DFT results

Q: What does revPBE give for strontium aluminum tantalum oxide (Sr₂AlTaO₆) [P4/mmm] (+2.4% shear, axes [001] and [100]) (remark: doubtful)?
A: The mean electron mass is 0.43 electron masses.

Q: What does DFT-PBEsol give for chromium manganese sulfide (Cr₃MnS₄) [P2/m] (remark: not the ground state)?
A: The energy of formation is -0.5 eV per atom.

Q: What does PBE+D3(BJ) give for PbSi₄C₇ [P6̄] (external pressure of 3 GPa)?
A: The calculated band gap is 0.3 eV.

Task: estimate the SCAN result for ordered Al₀.₅Ga₀.₅As [Cm] (remark: doubtful: it includes the strain energy of another functional's geometry).
Answer: energy relative to the Cm order with 44% unlike pairs 0.063 meV/atom

Q: What does DFT-PBEsol give for scandium copper gallium oxide (ScCu₂GaO₄) [P3̄m1] (-0.8% [0001] uniaxial strain)?
A: The volume is 12 Å³ per atom.

Q: What does DFT-PBEsol give for gamma-Nb₅Si₃ (remark: doubtful: the average over energy may be far from the value at the Fermi level itself, and can even change the other way)?
A: The density of states within about 0.4 eV of the Fermi level is 0.689 states/eV per atom.

Task: estimate the HSE06@PBE result for rutile SnO2 [P42/mnm] (-2% uniaxial strain along [100]).
Answer: calculated smallest direct gap 2.765 eV
In experiments on unstrained SnO2 (rutile, P42/mnm), the band gap is 3.6 eV (single crystal).

Q: What does PET-OMat-S (machine-learned potential) give for RbBi2 [Fd-3m]?
A: The volume is 38 Å³ per atom.

Q: What does DFT-PBEsol give for tantalum arsenide (TaAs₂) [C2/m] ((010) in-plane biaxial strain of -0.8%)?
A: The lowest optical phonon at the zone centre (negative if imaginary) is 122.5 cm⁻¹.

Task: estimate the DFT-PBE result for yttrium aluminum nitride (Y₃Al₅N₈) [Cm].
Answer: calculated band gap 1.9 eV

Q: What does PET-OMat-S (machine-learned potential) give for NiHg4 [Im-3m] (at 3 GPa) (remark: without LO-TO splitting)?
A: The top optical phonon is 216 cm⁻¹.

Task: estimate the DFT-PBEsol result for CaPt5 [P6/mmm] (on the lattice of BaPt5).
Answer: density of states within about 0.2 eV of the Fermi level 0.619 states/eV per atom